| compound | space group | theory | K0 [GPa] |
|---|---|---|---|
| Fe2Mn | P-3m1 | DFT (LDA) | 254 |